{"formula": "ordered Hf0.5Zr0.5TiAs", "sg": "Cmcm", "xc": "LDA (VWN)", "DOS within ~0.4 eV of EF [states/eV per atom]": 0.600}
{"formula": "WC-type MoC", "case": "substitutional phosphorus impurity at the carbon site (P_C), 1/18 substitution", "xc": "r2SCAN", "DOS within ~0.4 eV of EF [states/eV per atom]": 0.211}
{"formula": "TiTaW2", "sg": "P-3m1", "xc": "r2SCAN+SOC", "DOS within ~0.4 eV of EF [states/eV per atom]": 0.989}
{"formula": "NiAg3In6", "sg": "P3m1", "case": "neutral indium vacancy (V_In) (next to 5 Ag and 6 In), 30-atom host supercell", "xc": "WC", "DOS within ~0.4 eV of EF [states/eV per atom]": 0.346}
{"formula": "La6Cu3Zn10In2Ga9", "sg": "P2", "case": "long dopant–dopant distance", "xc": "PBEsol", "remark": "doubtful: the average over energy may be far from the value at the Fermi level itself, and can even change the other way", "DOS within ~0.4 eV of EF [states/eV per atom]": 0.400}
{"formula": "Mg3Zn8Ga", "sg": "Cm", "case": "neutral zinc vacancy (V_Zn) (site 2 of 4), 36-atom host supercell", "xc": "HSE12", "DOS within ~0.4 eV of EF [states/eV per atom]": 0.240}
{"formula": "BaIr4Si4", "sg": "I4/m", "xc": "r2SCAN", "DOS within ~0.4 eV of EF [states/eV per atom]": 0.257}
{"formula": "Ti6CN", "sg": "P-31c", "xc": "SG4", "DOS within ~0.4 eV of EF [states/eV per atom]": 0.952}
{"formula": "Cs2NbBr2I4", "sg": "I4/mmm", "xc": "OFR2", "DOS within ~0.4 eV of EF [states/eV per atom]": 0.804}
{"formula": "Ag2SnSb", "sg": "P21/m", "case": "neutral tin vacancy (V_Sn), 32-atom host supercell", "xc": "HISS", "DOS within ~0.4 eV of EF [states/eV per atom]": 0.298}
{"formula": "Zr6NO", "sg": "R-3", "case": "substitutional sulfur impurity at the nitrogen site (S_N), 1/4 substitution", "xc": "r2SCAN+SOC", "DOS within ~0.4 eV of EF [states/eV per atom]": 0.585}
{"formula": "Zr8C4N3O", "sg": "R-3m", "xc": "LAK", "DOS within ~0.4 eV of EF [states/eV per atom]": 0.252}
{"formula": "ZrFe2Al", "sg": "Immm", "xc": "PBEsol", "DOS within ~0.4 eV of EF [states/eV per atom]": 1.020, "spin polarization near the Fermi level [%]": -45.14, "GH [GPa]": 96.59, "Young's modulus E in the Hill approximation [GPa]": 245.4, "maximum local spin moment [μ_B]": 0.488, "Voigt-Reuss-Hill Poisson ratio ν_VRH": 0.271}
{"formula": "Sc4RhPd2In", "sg": "R-3m", "xc": "r2SCAN", "DOS within ~0.4 eV of EF [states/eV per atom]": 0.582}
{"formula": "Ni6ZnSn", "sg": "P-6m2", "case": "neutral Zn-on-Ni antisite (site 1 of 2), 24-atom cell", "xc": "r2SCAN+rVV10", "DOS within ~0.4 eV of EF [states/eV per atom]": 0.858, "maximum local spin moment [μ_B]": 0.227}
{"formula": "Ti3Sn", "sg": "Pm-3m", "case": "substitutional magnesium impurity at the titanium site (Mg_Ti), 1/24 substitution", "xc": "HSE12", "DOS within ~0.4 eV of EF [states/eV per atom]": 0.743}
{"formula": "WMnPd14", "sg": "P4/mmm", "case": "neutral palladium vacancy (V_Pd) (site 3 of 5), 32-atom host supercell", "xc": "r2SCAN", "DOS within ~0.4 eV of EF [states/eV per atom]": 0.985, "spin polarization near the Fermi level [%]": -3.89, "total spin moment ms of the cell [μ_B]": 9.358, "maximum local spin moment [μ_B]": 4.261}
{"formula": "YNiZn11", "sg": "P-1", "case": "neutral Ni-on-Zn antisite (next to 10 Zn), 26-atom cell", "xc": "WC", "DOS within ~0.4 eV of EF [states/eV per atom]": 0.409}
{"formula": "Hf2Pt9Ga", "sg": "P4/mmm", "case": "neutral hafnium vacancy (V_Hf), 24-atom host supercell", "xc": "HSE06", "DOS within ~0.4 eV of EF [states/eV per atom]": 0.532}
{"formula": "Pd3CuSe6", "sg": "R3", "case": "substitutional nickel impurity at the palladium site (Ni_Pd) (site 1 of 3), 1/12 substitution", "xc": "HSE06", "DOS within ~0.4 eV of EF [states/eV per atom]": 0.314}
{"formula": "Be17Ta2", "sg": "R-3m", "case": "neutral beryllium on the tantalum site (Be_Ta), 38-atom host supercell", "xc": "PBEsol", "DOS within ~0.4 eV of EF [states/eV per atom]": 0.155}
{"formula": "CaIrP", "sg": "P213", "case": "substitutional gold impurity at the iridium site (Au_Ir), 1/8 substitution", "xc": "r2SCAN", "DOS within ~0.4 eV of EF [states/eV per atom]": 0.285}
{"formula": "C15 ScAl2", "sg": "Fd-3m", "case": "Hf substituting for Sc, 1 in 8", "xc": "r2SCAN", "DOS within ~0.4 eV of EF [states/eV per atom]": 0.478}
{"formula": "MoRhPt", "sg": "I4mm", "xc": "HSE06", "DOS within ~0.4 eV of EF [states/eV per atom]": 0.611}
{"formula": "La3Cu4P4", "sg": "Immm", "case": "neutral P vacancy (5-fold site), 33-atom cell", "xc": "HSE06", "DOS within ~0.4 eV of EF [states/eV per atom]": 0.321}
{"formula": "Ru6RhAl7", "sg": "P4/mmm", "xc": "r2SCAN", "DOS within ~0.4 eV of EF [states/eV per atom]": 0.656}
{"formula": "TaRu6Al5", "sg": "Cmmm", "case": "neutral ruthenium vacancy (V_Ru) (next to 7 Al, 6 Ru and 1 Ta), 36-atom host supercell", "xc": "PBEsol", "DOS within ~0.4 eV of EF [states/eV per atom]": 0.625}
{"formula": "Hf3Rh2Al3", "sg": "P-62m", "case": "substitutional indium impurity at the aluminum site (In_Al), 1/9 substitution", "xc": "TM", "DOS within ~0.4 eV of EF [states/eV per atom]": 0.494}
{"formula": "HfGa2-type TiAl2", "xc": "LDA", "DOS within ~0.4 eV of EF [states/eV per atom]": 0.455}
{"formula": "CaCo2Ga3", "sg": "Cmcm", "xc": "PBEsol", "DOS within ~0.4 eV of EF [states/eV per atom]": 0.685}
{"formula": "In6AsSb5", "sg": "P-1", "xc": "PBEsol", "DOS within ~0.4 eV of EF [states/eV per atom]": 0.552}
{"formula": "Zr2Ni12Si7", "sg": "P-3", "case": "substitutional arsenic impurity at the silicon site (As_Si) (6-fold site), 1/14 substitution", "xc": "r2SCAN", "DOS within ~0.4 eV of EF [states/eV per atom]": 0.519}